Simulation summary

SnNb6S8 (P-3); r2SCAN; volume: 18 Å³ per atom
SrCaAg2Br6 (R3); r2SCAN+rVV10; volume: 30 Å³ per atom
CsAuH4 (C2/c); r2SCAN; volume: 20 Å³ per atom
Pd(NO3)2·2H2O (P21/c); r2SCAN+rVV10; volume: 10 Å³ per atom
AgTcCl6 (C2/m); r2SCAN+rVV10; volume: 24 Å³ per atom
C9H11BBrF4FeO2Sb (P-1); r2SCAN+rVV10; volume: 11 Å³ per atom
C2H6CuISe (P21/c); r2SCAN+rVV10; volume: 13 Å³ per atom
MgAu4Ga (Cmmm); r2SCAN; volume: 17 Å³ per atom
TaNi2Pt8 (C2/m); r2SCAN; volume: 15 Å³ per atom
Ba2YHfO6 (Fm-3m); r2SCAN; volume: 16 Å³ per atom
In5Ga (Cmmm); r2SCAN; volume: 25 Å³ per atom
C24H32CoN10O10 (P-1); r2SCAN+rVV10; volume: 9 Å³ per atom